Simulation summary

a-InGaZnO4 model prepared by cooling at 3 K/ps, O atom (bonded to 3 In and 1 Ga; 3.70 Å from the defect) at interstitial H (charge +1; as a hydroxyl; nearest metals Zn at 2.5 Å, In at 2.6 Å, Ga at 2.9 Å, Zn at 2.9 Å and Zn at 3.1 Å); r2SCAN (remark: not checked against measurements; a learned potential made the glass; includes a lasting rearrangement of the glass; without the cell's charged background, about 0.2 eV higher per unit of positive charge; with the core hole its sign may differ); initial-state O 1s core-level binding energy shift relative to the O average in the defect-free film 0.21 eV; ΔE_B(O 1s, initial state) with respect to the same site in the defect-free cell -0.04 eV